Simulation summary

PBE gives Ta2NbVO10 (Pm) (remark: doubtful) a hole mass (harmonic mean over directions) of 2.672 m_e.
PBE predicts that ordered GaP<sub>0.4</sub>As<sub>0.6</sub> (R3m) (-3% biaxial strain parallel to (0001)) has a hole mass (harmonic mean over directions) of 0.121 m_e, an energy relative to the unstrained cell of 21.23 meV/atom and a mean in-plane stress, positive in tension of -5.324 GPa.
PBEsol gives InGaAl4N6 (Cm) (remark: doubtful) a hole mass (harmonic mean over directions) of 0.890 m_e.
PBEsol predicts that Ba<sub>3</sub>ZrTi<sub>2</sub>O<sub>9</sub> (P4mm) (remark: doubtful) has a hole mass (harmonic mean over directions) of 1.201 m_e.
r²SCAN predicts that SrClI (F-43m) has a hole mass (harmonic mean over directions) of 0.904 m_e.
r²SCAN predicts that 8H-ZnS has a hole mass (harmonic mean over directions) of 0.436 m_e. Experiment gives ZnS (phase not stated) a hole mass of 0.59 m_e.
r²SCAN gives Sc₄YBN₆ (P3m1) a hole mass (harmonic mean over directions) of 2.763 m_e.
WC gives SnSiO4 (I-4) (remark: doubtful) a hole mass (harmonic mean over directions) of 4.546 m_e.